According to CCSD(T)//ωB97X-D3(BJ), I atom elimination upon electron attachment to isolated NI₂ yielding NI⁻ as fragments held weakly together (remark: not checked against measurements) has a thermochemical threshold at 0 K of -0.22 eV.
At the ωB97M-V/SMD//B3LYP-D4 level, the first intermediate in the aqueous cleavage of the Si-O bond of SiF3-OSO2OH (a cluster model of SiO2 in sulfuric acid) by acid hydrolysis with H3O⁺ (3 further explicit waters, etchant at 1 mol/L, associative path; at this point: adduct) shows a Si-O WBO (bond to leaving group) of 0.67, a partial charge on the central Si from IAO population analysis of 2.06 e and a q_IAO(leaving O) of -0.95 e.
At the PBEsol on rescaled r2SCAN geometries (VASP) level, Y on Al's site at the intrinsic stacking fault on (111) in Al [Fm-3m] (relative to its site in the bulk) (remark: not checked against measurements) shows a relative energy of the site with local hexagonal stacking at a distance of 1.2 Å from the middle of the fault of -0.252 eV and a segregation energy in a cubic-stacked layer 3.5 Å from the fault centre of -0.144 eV.
According to r2SCAN+rVV10, 5L WS₂ (AbA BaB AcA BaB AbA) (site order: bottom to top, uppercase = anion) (remark: not checked against measurements) has an Ev(Γ) vs. top-surface vacuum level of -5.299 eV, a layer 1 contribution to the VBM (layers counted from the bottom) of 4 %, a layer 2 contribution to the VBM (layers counted from the bottom) of 24 %, a layer 3 contribution to the VBM (layers counted from the bottom) of 43 %, a layer 4 contribution to the VBM (layers counted from the bottom) of 24 % and a layer 5 contribution to the VBM (layers counted from the bottom) of 4 %.